Ir(CH2CHCH2)2* ⟶ Ir(CH2CHCH2)(CH2CCH2)* + H* at the Si-terminated (011) facet of IrSi (lattice constants b < a < c) / optB88-vdW//rev-vdW-DF2 (remark: this method puts whole depositions too far uphill) / reaction energy relative to isolated adsorbed species, without coadsorbate interactions -0.14 eV
Ta (Im-3m), Si on Ta's site / RPBE + defect scattering theory / residual resistivity per atomic percent in the dilute limit 5.45 μΩ cm per at.%
the gas-phase reaction Ca(NEt2)2 → CaH(NEt2) + EtN=CHMe / PBE0-D3(BJ) (remark: not checked against measurements) / molar enthalpy of reaction, Δ_rH_m, at 298 K 167.4 kJ mol⁻¹ / reaction entropy change at 298 K, 1 bar 194 J/(mol K)
reaction 7/3 IrAl(s) + IrCl(CO)3(g) → Al2O3(s) + 10/3 Ir(s) + 3 C(s) + 1/6 [AlCl3]2(g) / optB88-vdW//rev-vdW-DF2 (remark: this method missed its lab check, putting depositions too far uphill) / electronic energy of reaction -9.43 eV / thermodynamic driving force as ΔG of reaction at 200 °C, each gas at 1 bar -7.97 eV / thermodynamic driving force as ΔG of reaction at 300 °C, each gas at 1 bar -7.68 eV / thermodynamic driving force as ΔG of reaction at 400 °C, each gas at 1 bar -7.39 eV
cleavage of hydrogen from surface-bound SiHCl3, with SiCl3 and H both staying adsorbed, on NiSi2(111) terminated by silicon / optB88-vdW//rev-vdW-DF2 (remark: not checked against measurements) / reaction energy relative to isolated adsorbed species, without coadsorbate interactions -0.78 eV
h-boron nitride, Re at the B position (Re_B) / r2SCAN+rVV10 / nearest-neighbour Re–N distance, charge state -1 1.98 Å / Re displacement from the ideal lattice site, charge state -1 1.46 Å
(2×2) reconstruction of clean GaAs(111)B, reaction AsH3(g) → AsH2* + H* (dissociative adsorption) at two atoms of one trimer (bare As and bare As), 1.66 nm² simulation cell / r2SCAN+rVV10 / R(As-As) in the transition-state geometry, new bond 3.16 Å / d(H–As) at the TS (bond formed) 2.31 Å / transition-state interatomic distance of the As–H bond broken in the reaction 1.59 Å / lower bound on the magnitude of the imaginary frequency at the transition state 194 cm-1
Ru + Ba system (two neutral atoms in free space), lowest electronic state found, head-on collision, vs. center-of-mass energy / scalar-relativistic CCSD(T) (remark: not checked against measurements; less sure, as one determinant describes the pair poorly) / closest-approach distance at 1000 eV 0.719 Å
amorphous oxide with a metal composition of In:Ga:Zn = 1:1:4, Zn atom (bonded to 4 O; 3.89 Å from the defect) at interstitial H (charge +1; as a hydroxyl; nearest metals Zn at 2.3 Å, Zn at 2.4 Å, Zn at 2.4 Å, In at 2.5 Å and Zn at 2.6 Å) / HSE06 on r2SCAN geometries (remark: such values missed their lab check; a learned potential made the glass; includes a lasting rearrangement of the glass) / ⁶⁷Zn quadrupole coupling C_Q (eQV_zz/h) -21.9 MHz
gas-phase reaction NH3 + Si(OCH3)(OSiH3)3 → CH3OH + Si(NH2)(OSiH3)3, second reactant: a molecular model of a methoxy group; surface modeled: silica / ωB97X-D3(BJ) / R_H–N (reacting bond in reactant 1) 1.01 Å / MBO of the reacting H–N bond in reactant 1 1.00 / length of the reacting Si–O bond in the second reactant 1.62 Å / Si–O Mayer bond order in the second reactant (reacting bond) 1.24 / Hirshfeld charge of the reacting Si atom in the second reactant 0.6 e
amorphous SiO2 with 4.1 OH per nm², reaction O-H* + Mo(C6H6)2 → O-Mo(C6H6)(C6H6·H)* at a full inhibitor layer of (dimethylamino)trimethylsilane (bound by SiMe3(NMe2) + H* → SiC3H9* + C2H7N; 2.8 per nm²), less one molecule per cell,, 1.45 nm² cell, gas at 10 Pa / transition-state theory on ωB97M-V//r2SCAN+rVV10 (remark: not checked against measurements; a structure isn't fully relaxed; one patch of a glass that a learned potential made; the product can fall back, so it assumes a further step that takes 1 s; the slab has a lower form; with estimated vibrations) / log10 of the site-normalised net rate (s⁻¹) at 150 °C, parallel reactions not considered -21.5 / log10 of the site-normalised net rate (s⁻¹) at 250 °C, parallel reactions not considered -17.5 / log10 of the site-normalised net rate (s⁻¹) at 350 °C, parallel reactions not considered -15.0
ScI2* → ScI* + I* on Al/Sc-terminated Al3Sc(111) / r2SCAN+rVV10//rev-vdW-DF2 (remark: this method puts whole depositions too far uphill) / reaction energy relative to isolated adsorbed species, without coadsorbate interactions 0.83 eV
(CH3)2AlCl adsorbed on Ge(100)-(2×1) with each dimer atom bonded to a single H, 0.78 intact molecules per nm² / HSE06-D3//r2SCAN+rVV10 (remark: not checked against measurements; counts from the monomer, though the vapour can be largely dimers) / adsorption energy, defined as E(adsorbate/surface) − E(surface) − E(free adsorbate) -0.82 eV
[Co(NH3)3(H2O)3]²⁺ = [Co(NH3)3(OH)]⁺ + 2 H2O + H⁺ (aqueous) / ωB97M-V/SMD//B3LYP-D4 with 12 explicit outer waters (remark: this method missed its lab check; the method's mean absolute error on like measurements is 1.6 log units) / negative base-10 logarithm of the acid dissociation constant at 25 °C 12.7 / standard Gibbs free energy of reaction at 25 °C 72.5 kJ mol⁻¹
gas-phase reaction HfF4 + H2O → HfF3(OH) + HF / transition-state theory on ωB97M-V//PBE0-D3(BJ) (remark: not checked against measurements; the saddle lies below the separated products; the barrier from the reactants' complex may be much higher) / log10 of the effective first-order rate constant in s⁻¹ for 100 Pa of coreactant at 200 °C 3.1 / log10 of the effective first-order rate constant in s⁻¹ for 100 Pa of coreactant at 300 °C 3.2 / log10 of the effective first-order rate constant in s⁻¹ for 100 Pa of coreactant at 400 °C 3.2
Si(100)-(2×1), with one NH2 and one H on each dimer, and every NH2 on the same side of the row, reaction NH2* + BuSH → SBu* + NH3 (BuSH = butanethiol), 1.18 nm² cell / rev-vdW-DF2//r2SCAN+rVV10 (remark: not checked against measurements) / reaction energy from the separated reactants to the adsorbed products -0.79 eV / ΔE_rxn (separated reactants → separated products) -0.49 eV / product desorption energy 0.30 eV
a free-standing (001) film of 6 cation layers cut from monoclinic (P21/c) Hf0.5Zr0.5O2, Hf and Zr in alternate planes, with 2 NH3 taken up on each face per 27 Å² cell / one-shot HSE06 on r2SCAN+rVV10 orbitals and geometries (remark: not checked against measurements; sensitive to the arrangement of H; the k-mesh can miss a band edge) / ionization potential (IP) at the face with the higher vacuum level 5.10 eV / IE (lower-E_vac face) 4.92 eV
BH2F(ads) on W(110) / rev-vdW-DF2 / zero-point energy change on adsorption (ΔZPE) 0.01 eV / Bader charge on the adsorbate (net) -0.70 e / ΔΦ (after minus before adsorption) at one adsorbate per 1.14 nm² 0.10 eV / upper end of the adsorbate's harmonic vibrational spectrum 1600 cm-1
alpha-Al2O3 (R-3c), Cd on Al's site, charge -1 / r2SCAN + T-matrix (remark: not checked against measurements; the defect's scattering is probably a little low; a weak resonance can come from the cell's size) / frequency of resonant phonon scattering 3.4 THz
bare m-HfO2(001) surface, ordered monolayer of the phosphonic acid C4H11O3P (R-PO(OH)2 → RPO3H* + H*, R = butyl, H* on a surface anion), 3.79 molecules per square nanometre, with 1 in the computational cell / rev-vdW-DF2 (remark: this kind of calculation missed its lab check; such tilts were far too large; includes a rearrangement of the surface) / off-normal tilt of the molecular chains 47 °
removal of one iodine atom from an isolated TiCl3I molecule to leave TiCl3 / CCSD(T)//ωB97X-D3(BJ) (remark: not checked against measurements; some of this molecule's thresholds have a large triples correction) / bond strength (BDE, 0 K) 2.49 eV
C atom elimination from HNC upon gas-phase electron capture to leave the NH⁻ anion, parent molecule: hydrogen isocyanide / PBE0-D3(BJ)//ωB97X-D3(BJ) (remark: not checked against measurements) / thermodynamic threshold energy at 0 K 8.74 eV
rutile TiO2 with 2 Ga for Ti and 1 O vacancy in 8 formula units, lowest arrangement found, (110) film at 0% biaxial strain, space group Cm / r2SCAN+rVV10 (remark: not checked against measurements; for one orientation of the dopants) / energy of the strained cell relative to the stress-free cell 0.0 meV per formula unit / mean in-plane stress (positive for tension) 0.0 GPa
Cr(CO)6 on Ir(111) bearing a (2×2) quarter layer of O at fcc sites, 0.98 intact molecules per nm² / r2SCAN+rVV10 (remark: at best metastable, as a reacted form is lower in r2SCAN+rVV10) / shortest adsorbate-surface O(ads)···Ir(surf) contact (non-bonded) 2.94 Å